Calculated properties

## orthorhombic Ca₇CrN₆ (calcium chromium nitride) (Pbcn)
r2SCAN results
nearest neighbours (Cr–N): 1.84 Å
nearest neighbours (Ca–N): 2.33 Å

## cubic Mn₃IrSi (manganese iridium silicide) (P2₁3)
r2SCAN results
nearest neighbours (Ir–Si): 2.44 Å
nearest neighbours (Mn–Si): 2.62 Å

## KCe2Br7 (Cmmm)
r²SCAN+U results
nearest neighbours (Ce–Br): 2.91 Å
nearest neighbours (K–Br): 3.93 Å

## tetragonal Y-Pt-Al compound YPt₅Al (P4/mmm)
r2SCAN results
nearest neighbours (Pt–Al): 2.51 Å
nearest neighbours (Y–Pt): 2.85 Å

## SrCaPt2Ga4 (Amm2)
r2SCAN results
nearest neighbours (Pt–Ga): 2.57 Å
nearest neighbours (Ca–Pt): 2.99 Å
nearest neighbours (Sr–Pt): 2.99 Å

## triclinic C₅H₆ClNO₅ (P1̄)
r²SCAN+rVV10 results
nearest neighbours (H–O): 0.98 Å
nearest neighbours (H–N): 1.02 Å
nearest neighbours (C–H): 1.08 Å
nearest neighbours (C–O): 1.34 Å
nearest neighbours (O–Cl): 1.44 Å

## cubic Laves phase GdMg₂
r2SCAN results
nearest neighbours (Mg–Mg): 3.04 Å
nearest neighbours (Gd–Mg): 3.56 Å

## monoclinic CsPu₂Br₆ (cesium plutonium bromide) (C2/m)
r²SCAN+rVV10 results
nearest neighbours (Pu–Br): 2.92 Å
nearest neighbours (Cs–Br): 3.54 Å

## orthorhombic CsClF₂ (Pnnm)
r2SCAN results
nearest neighbours (Cl–F): 1.87 Å
nearest neighbours (Cs–F): 3.03 Å

## monoclinic CrV₂O₅ (chromium vanadium oxide) (Cc)
r²SCAN+U results
nearest neighbours (V–O): 1.73 Å
nearest neighbours (Cr–O): 1.93 Å

## triclinic FrAm(SeO₄)₂ (P1̄)
r2SCAN results
nearest neighbours (Se–O): 1.62 Å
nearest neighbours (Am–O): 2.33 Å
nearest neighbours (Fr–O): 3.30 Å

## monoclinic Hf-Cu-Ga compound Hf₃CuGa₃ (C2/m)
r2SCAN results
nearest neighbours (Cu–Ga): 2.36 Å
nearest neighbours (Ga–Ga): 2.48 Å
nearest neighbours (Hf–Ga): 2.74 Å

## orthorhombic Mg-Zn-Ga compound Mg₂Zn₅Ga₄ (Immm)
r2SCAN results
nearest neighbours (Zn–Zn): 2.41 Å
nearest neighbours (Zn–Ga): 2.54 Å
nearest neighbours (Mg–Zn): 2.88 Å

## monoclinic CuIrF₆ (copper iridium fluoride) (C2/c)
r²SCAN+U results
nearest neighbours (Cu–F): 1.89 Å
nearest neighbours (Ir–F): 1.92 Å

## hexagonal Ta-Cu-Zn compound Ta₂CuZn₃ (P6₃/mmc)
r2SCAN results
nearest neighbours (Zn–Zn): 2.44 Å
nearest neighbours (Cu–Zn): 2.47 Å
nearest neighbours (Ta–Zn): 2.88 Å

## trigonal SrGa₂Ge₂ (strontium gallium germanide) (P3̄m1)
r2SCAN results
nearest neighbours (Ga–Ge): 2.54 Å
nearest neighbours (Sr–Ge): 3.19 Å

## TaVPt2 (P4/mmm)
r2SCAN results
nearest neighbours (Pt–Pt): 2.75 Å
nearest neighbours (Ta–V): 2.75 Å

## AuSO4 (Pbca)
r²SCAN+rVV10 results
nearest neighbours (S–O): 1.43 Å
nearest neighbours (Au–O): 2.01 Å

## tetragonal CdMnGa₄S₈ (cadmium manganese gallium sulfide) (P4̄)
r2SCAN results
nearest neighbours (Ga–S): 2.28 Å
nearest neighbours (Mn–S): 2.44 Å
nearest neighbours (Cd–S): 2.53 Å

## cubic Mn₃Ge (manganese germanide) (Pm3̄n)
r2SCAN results
nearest neighbours (Mn–Mn): 2.41 Å
nearest neighbours (Mn–Ge): 2.70 Å

## Sr2La2CuMnO8 (C2/m)
r²SCAN+U results
nearest neighbours (Mn–O): 1.87 Å
nearest neighbours (Cu–O): 1.89 Å
nearest neighbours (La–O): 2.29 Å
nearest neighbours (Sr–O): 2.59 Å

## monoclinic LiEuGdTe₃ (lithium europium gadolinium telluride) (C2/m)
r²SCAN+rVV10 results
nearest neighbours (Li–Te): 2.77 Å
nearest neighbours (Gd–Te): 3.07 Å
nearest neighbours (Eu–Te): 3.29 Å

## tetragonal Co-Rh-Zn-Sn compound CoRh₄Zn₂Sn (P4/mmm)
r2SCAN results
nearest neighbours (Co–Rh): 2.60 Å
nearest neighbours (Rh–Zn): 2.60 Å
nearest neighbours (Rh–Sn): 2.66 Å

## orthorhombic CeAl₂CmO₆ (Imm2)
r²SCAN+U results
nearest neighbours (Al–O): 1.90 Å
nearest neighbours (Cm–O): 2.38 Å
nearest neighbours (Ce–O): 2.39 Å